Calculated properties

Task: estimate the r²SCAN+rVV10 result for WF6 on wurtzite-type ZnO(10-10) bearing 3.0 singly coordinated OH, 3.0 bridging OH and 3.0 molecular H2O per nm² (molecularly adsorbed at 0.75 per nm²) (remark: a bond of the surface opens).
Answer: shortest bond from adsorbate F to surface Zn 2.01 Å, shortest bond from adsorbate W to surface O 1.77 Å, shortest H-bond distance r(H···F), surface O-H donor 1.60 Å and largest change in d(W–F) from the free to the adsorbed molecule 0.266 Å

Task: estimate the r²SCAN+rVV10 result for HF adsorbed on bare zinc-blende ZnS(110) (coverage 0.82 per nm², intact).
Answer: shortest bond from adsorbate F to surface Zn 2.24 Å, shortest H-bond distance r(H···S), adsorbate F-H donor 2.12 Å and largest change in d(F–H) from the free to the adsorbed molecule 0.038 Å